Calculated properties

- reaction Ru(acac)2(CO)2(g) + Al(C2H5)3(g) → RuAl(s) + 3/2 CHCCCH(g) + 3 C2H4(g) + 6 CO(g) + 7 H2(g), acac: acetylacetonate: RPBE//rev-vdW-DF2 (remark: this method missed its lab check, putting depositions too far uphill) reaction energy (electronic) 14.42 eV, Gibbs free energy of reaction at 200 °C and 1 bar partial pressure of each gas 1.81 eV, Gibbs free energy of reaction at 300 °C and 1 bar partial pressure of each gas -0.37 eV, Gibbs free energy of reaction at 400 °C and 1 bar partial pressure of each gas -2.55 eV
- monoclinic ZrO2 in P21/c, Ti on Zr's site, net spin 2 μB at charge +2 and 1 μB at charge +1: HISS (remark: the same atoms are lower as another defect; the host itself traps this carrier about as well; this method missed its lab check) E(2+/+) - E_VBM 0.77 eV, E_CBM - E(2+/+) 5.36 eV
- amorphous In-Ga-Zn oxide (In:Ga:Zn = 3:1:1), In atom (bonded to 6 O; 2.66 Å from the defect) at interstitial H (charge +1; as a hydroxyl; nearest metals In at 2.5 Å, Ga at 2.6 Å, In at 2.7 Å, In at 2.7 Å and In at 2.7 Å): DFT (r2SCAN) (remark: such values missed their lab check, which had only other elements; a learned potential made the glass) ¹¹⁵In quadrupolar coupling constant C_Q 155 MHz, electric field gradient asymmetry parameter 0.76
- a shorted capacitor of tetragonal (P4mm) PbZr0.5Ti0.5O3 (001) between VN(001) electrodes, 17 cation planes thick, ending in PbO, ordered alloy, rock-salt VN strained to fit the film, abrupt single-domain model, planes counted from the interface that the polarization points away from: r2SCAN+rVV10 (remark: not checked against measurements) local cation–anion polar displacement normal to the interface at cation plane 7 0.51 Å, local cation–anion polar displacement normal to the interface at cation plane 8 0.38 Å, local cation–anion polar displacement normal to the interface at cation plane 9 0.51 Å, local cation–anion polar displacement normal to the interface at cation plane 10 0.38 Å, local cation–anion polar displacement normal to the interface at cation plane 11 0.51 Å, local cation–anion polar displacement normal to the interface at cation plane 12 0.38 Å
- θ-Al₂O₃ in C2/m, Hf_Al-Hᵢ pair, minimum-energy configuration at every charge state: DFT (r2SCAN) (remark: not checked against measurements) relaxation volume ΔV_rel of the 0 charge state 13.8 Å^3, strain derivative of the formation energy in charge state 0 under tensile biaxial strain in the (001) plane -322 meV/%, dE_f/dε (uniaxial stress ∥ [100], tensile ε > 0, q = 0) -101 meV/%
- the reaction CH2CHCHCH2* + O* → CH2CHCHCH* + OH* on Rh(100): rev-vdW-DF2 (remark: not checked against measurements) ΔE of reaction with adsorbates at infinite separation -0.02 eV
- GaAs, Zn_Ga center, minimum-energy configuration at every charge state: DD-r2SCAN relaxation volume ΔV_rel of the -1 charge state, Fermi energy at the valence band edge -0.9 Å^3, relaxation volume ΔV_rel of the -1 charge state, Fermi energy at the conduction band edge -19.1 Å^3, dE_f/dε_∥ ((001) biaxial strain, tension positive, charge state -1, EF = E_VBM) 5 meV/%, strain coefficient of the formation energy for uniaxial stress along [110], tension positive, charge state q = -1, EF = VBM 2 meV/%
- gaseous InBr3(CO), name: tribromo(carbonyl)indium: binary-encounter-Bethe (BEB) theory on Hartree-Fock orbitals with an ωB97M-V threshold (remark: this method missed its lab check) total electron ionization (EI) cross-section maximum 17.2 Å²
- Ru(CH₂CHCHCH₂)(CO)₃* → Ru(CO)₃* + CH₂CHCHCH₂* on NH-precovered Ru(0001) (7.5 NH/nm²), cell cross-section 1.59 nm^2: harmonic transition-state theory on RPBE//rev-vdW-DF2 (remark: a ligand is bound by another atom than usual; the layer has a lower arrangement that the search missed; no saddle, and the path may rise further; may be too fast, as any rise to the separated fragments isn't counted; the reactant is unbound in this method, so this means little) 200 °C forward rate constant, log10(k/s⁻¹) 10.4, 300 °C forward rate constant, log10(k/s⁻¹) 11.3, 400 °C forward rate constant, log10(k/s⁻¹) 11.9
- GaN, Mg_Ga-Fᵢ pair, charge -1, spin 1/2, about Cs symmetry, nucleus: Mg with 1 F at 1.85 Å and 3 N at 2.00 to 2.04 Å, part of the defect, 2.88 Å from the atom with the most spin: hybrid DFT (HSE06) ²⁵Mg NQCC 23.4 MHz, asymmetry parameter η 0.36, Voronoi spin population of the atom 0.002 electrons, atomic s spin population ρs (PAW sphere) -0.001 electrons
- In-Ga-Zn oxide (amorphous, 1:2:1 metal atomic ratio), O atom (neighbours Ga at 1.85 Å (which has 4 O), Zn at 1.96 Å (4 O), In at 2.21 Å (6 O)), undefected host, quenched structure no. 7, broadening width 1 eV, energies corrected to reproduce the experimental peak in ZnO: LAK with a full core hole on r2SCAN geometries (remark: not checked against measurements; a learned potential made the glass) X-ray absorption cross-section σ at O K-edge peak 1 of 2 1.29 Mb, σ_peak (O K-edge, 2nd of 2 peaks) 0.85 Mb
- clean TiO₂-terminated tetragonal SrTiO₃(001) surface after substitution of 5.0 O nm⁻² by 2 Br each, 1.21 nm^2 surface supercell: HSE06//r2SCAN+rVV10 (remark: a rebuilt layer, which a real surface needn't reach) vacuum-level shift ΔE_vac from the unmodified surface, with the slab-interior potential as reference 1.11 eV
- InGaZnO4, recoiling O atom, layered, Ga/Zn-ordered structure, axes b < a < c, bonded to 1 Ga and 3 In, 182-atom cell at 0 K, kicked about 3° off [001], 56° from pointing at a bonded neighbour, on a line that passes 1.7 Å from the O atom 4.5 Å ahead: r2SCAN molecular dynamics (remark: this method missed its lab check in oxides; may be off, as a trajectory didn't conserve energy well; from the kinematics of one head-on collision with a free atom) kinematic threshold energy Eth of incident Xe ions for any lasting lattice damage 38.7 eV, threshold electron energy for any lasting knock-on damage 99.7 keV
- cubic ZnS (F-43m) doped with Cl on 6.25% of the S sites (1.6×10²¹ cm⁻³), periodic dopants in the neutral charge state, lattice vectors of the r2SCAN-relaxed undoped host, spin-orbit effects omitted: HSE06 on r2SCAN geometries (remark: not checked against measurements) Fermi-surface band velocity as a fraction of the undoped band's, corrected for folding by the dopant superlattice 1.07, spectral weight of the band crossing EF after unfolding 81 %, chlorine admixture in the band at the Fermi energy 5.4 %, projected weight of the undoped band on the atom to be replaced, at the Fermi surface 3.4 %
- Pb adatom on Pt(100): r2SCAN+rVV10 (remark: this method missed its lab check on barriers) surface migration energy by the hopping mechanism, easiest direction 0.635 eV, adatom–surface atom exchange barrier, Eex 0.960 eV
- a-InZnO (In:Zn = 1:3), O atom (neighbours Zn at 1.94 Å (which has 4 O), Zn at 1.99 Å (4 O), Zn at 2.06 Å (4 O), Zn at 2.07 Å (4 O); 3.94 Å from the defect) at an O vacancy (charge 0; the missing O was bonded to 4 Zn; nearest metals Zn at 1.2 Å, Zn at 1.5 Å, Zn at 2.6 Å, Zn at 3.0 Å and Zn at 3.0 Å): HSE06 ΔSCF on r2SCAN geometries (remark: not checked against measurements; a learned potential made the glass; it may ionize in a larger cell; includes a lasting rearrangement of the glass) O 1s core-level binding energy shift relative to the O average in the defect-free film 0.11 eV
- Si, Au_Si-S_Si pair, charge +1, spin 1, about C3v symmetry, nucleus: S with 3 Si at 2.32 Å and 1 Au at 2.71 Å, part of the defect, 2.71 Å from the atom with the most spin: DD-PBE0 on HSE06 geometries (remark: the ground state is unsure) quadrupole coupling constant (QCC) eQV_zz/h for sulfur-33 19.4 MHz, Voronoi spin population of the atom 0.021 electrons
- the aqueous cleavage of the In-O bond of InCl2(H2O)-OIn(OH)2(H2O) (a cluster model of In2O3) by HF, 3 further explicit waters, etchant at 1 mol/L, a path on which the metal first binds the new group: ωB97M-V/SMD//B3LYP-D4 (remark: this method missed its lab check; includes the metal's uptake of water; the metal may hold too few waters; forms with a further bridge, which can be much lower, were left out) G_rel of the reactant complex (RC) at 25 °C, with the infinitely separated reactants set to zero -60.2 kJ/mol, activation free energy from the separated reactants to the first transition state (In–F bond formation) at 25 °C -39.8 kJ/mol, Gibbs energy with respect to the infinitely separated reactants of the intermediate with the bond intact and a new group other than water coordinated to the metal at 25 °C -80.5 kJ/mol, Gibbs energy of the In–O cleavage transition state (TS2) at 25 °C measured from the reactants at infinite separation -43.8 kJ/mol, free energy of the product complex with respect to the isolated reactants at 25 °C -55.2 kJ/mol
- In-Ga-Zn oxide (amorphous, 3:2:1 metal atomic ratio), Zn atom (bonded to 4 O at 1.91 to 2.02 Å), pristine structure from quench run 4: DFT (r2SCAN) (remark: such values missed their lab check; a learned potential made the glass) C_Q(⁶⁷Zn) -15.3 MHz, electric field gradient asymmetry parameter 0.74
- magnesium cluster containing 4 atoms, supported on molybdenum(110), unreacted with the surface: DFT (PBEsol) (remark: the same calculation in r2SCAN+rVV10 missed its lab check; a larger cell may hold a lower, longer shape) energy of the non-flat (heaped or upright) geometry referenced to the flat-lying geometry 1.53 eV
- diamond(111), with one H on each top C atom, ordered monolayer of the alkyne C20H38 (C-H* + R-C≡CH → C-CH=CHR*, R = octadecyl), 5.21 molecules per nm², 2 per cell: rev-vdW-DF2 (remark: not checked against measurements) monolayer formation energy per molecule from the uncoated substrate and the vapor (negative values favorable) -2.71 eV, reaction energy per unit area relative to the uncoated surface and gas-phase molecules (negative = favorable) -14.1 eV/nm²
- In-Ga-Zn oxide (amorphous, 2:3:1 metal atomic ratio), O atom (bonded to 2 In and 1 Ga at 1.91 to 2.05 Å), pristine structure from quench run 4: DFT (r2SCAN) (remark: such values missed their lab check; a learned potential made the glass) ¹⁷O C_Q 5.57 MHz, electric field gradient asymmetry parameter 0.16
- boron substituting for silicon with added hydrogen close to the interface between HfO₂ and Si(001), 8.6 Å below the upper HfO₂/Si(001) interface (interface 1), in the Si: HISS (remark: one site in one model; one charge is only metastable; the passivant doesn't stay bonded at the defect; the same calculation in HSE06 missed its lab check) ε(-1/-2) − E_VBM, Si 1.91 eV
- Cl₂ on fluorinated cubic bixbyite In₂O₃(111) with F_br at 3.4 nm⁻², molecular adsorbate, areal density 0.56 nm⁻²: HSE06-D3//r2SCAN+rVV10 (remark: not checked against measurements) adsorption energy, defined as E(adsorbate/surface) − E(surface) − E(free adsorbate) -0.60 eV
- adsorbed Pd 3-mer on clean rutile-type TiO₂(110), unreacted with the surface: rev-vdW-DF2 (remark: the same calculation in r2SCAN+rVV10 missed its lab check; depends on the slab's thickness) energy of the non-flat (heaped or upright) geometry referenced to the flat-lying geometry 0.31 eV
- an O vacancy with added Cl near the interface of amorphous HfO2 on amorphous SiO2, 5.5 Å into the amorphous HfO2 from interface 1: hybrid DFT (HSE06) (remark: one site in one model) total spin magnetic moment (q = +2) 1 Bohr magnetons, shortest bond distance from the Cl atom, to a neighbouring Hf, charge state +2 2.584 Å, IAO partial charge on Cl (charge state +2) -0.18 e, maximum on-site spin moment from Hirshfeld partitioning, on O, charge state +2 0.68 Bohr magnetons
- third transition state in the aqueous cleavage of the Si-H bond of SiH(NH2)2-H (a cluster model of hydrogen-rich nitride or polysilazane) by F⁻, 3 further explicit waters, etchant at 1 mol/L, associative path; at this point: Si-H breaks: B3LYP-D4/C-PCM length of the Si–H bond to the leaving group 2.282 Å, magnitude of the imaginary wavenumber 492 cm^-1
- F-43m AlAs with [Te_As] = 1.4×10²¹ cm⁻³ (6.25% of As sites), periodic dopants in the neutral charge state, lattice vectors of the r2SCAN-relaxed undoped host, spin-orbit effects omitted: LAK on r2SCAN geometries (remark: not checked against measurements) energy shift of the top of the valence band on doping, with the cores of the host atoms lined up -0.092 eV, retained spectral weight at the valence band maximum (VBM) 100 %, Te contribution to the valence band maximum 5.9 %, ΔE_CBM (doped minus undoped, host cores aligned) -0.086 eV, CBM spectral weight 99 %, Te contribution to the conduction band minimum 4.6 %
- an O dangling bond (backed by one Ge) near the interface of GeO2 on Ge(110), 1.6 Å into the amorphous GeO2 from interface 1, Fermi level at the VBM of Ge, against H2 molecules: DFT (r2SCAN) (remark: one site in one model; a nearby site is lower; a lower state of another sort isn't counted; not checked against measurements) E_form(q = -1) with respect to the H-passivated site 1.63 eV
- polar orthorhombic (Pca21) Hf₀.₂₅Zr₀.₇₅O₂ with Si on 6.25% of the cation sites, fully relaxed Zr₂₃Hf₇Si₂O₆₄ supercell, one special quasi-random structure: DFT (PBEsol) (remark: a more distorted form of the stress-free polar phase is lower) mean strain-clamped static permittivity, electronic plus ionic 28.7, ε11^S (static, a = long axis) 21.1, clamped static relative permittivity along b 31.6, polar-axis (c) static dielectric constant, strain-clamped 33.3
- Rh-substituted IrSi(011) (Si-terminated, one Si → Rh, site depth 2.7 Å), indexed with b < a < c: rev-vdW-DF2 (remark: a whole plane shifted sideways, so it may depend on the slab's size) height of Rh relative to the top atomic plane of the clean surface -2.53 Å, Rh offset from the lattice site 0.19 Å, distance from the rhodium atom to its nearest iridium neighbor 2.52 Å, distance from the rhodium atom to its nearest silicon neighbor 2.69 Å, atoms-in-molecules (AIM) charge of rhodium 0.05 e, Δr_max (host atoms) 0.54 Å
- the reaction SiIOH* → OH* + SiI* on Mo/Si-terminated tetragonal MoSi2(110): harmonic transition-state theory on r2SCAN+rVV10//rev-vdW-DF2 (remark: the same calculation in rev-vdW-DF2 missed its lab check on barriers) 200 °C forward rate constant, log10(k/s⁻¹) 0.4, 300 °C forward rate constant, log10(k/s⁻¹) 2.4, 400 °C forward rate constant, log10(k/s⁻¹) 3.9, log10 of the backward rate constant in site⁻¹ s⁻¹ at 300 °C and unit coverages 5.0